Calculated properties

r²SCAN on r²SCAN+rVV10 geometries gives one CO2 molecule in SiO₂ with an amorphous structure (bottleneck of one cell, ring = 8 Si + 8 O, d(bottleneck center–nearest atom) = 2.31 Å in the unperturbed host, guest–host d_min = 2.62 Å for C···O) (remark: not checked against measurements; a learned potential made the glass) an activation energy for permeation, from the gas phase to the top of the easiest path through the glass of 1.06 eV and a diffusion activation energy E_D (maximum along the most favourable pathway through the glass, measured from the most stable site) of 1.18 eV.